First-principles data

orthorhombic SnGeSi4(010) (space group Imm2, #44), H-capped slab of thickness 4.0 Å
functional: LDA
E_vac − E_CBM: 3.19 eV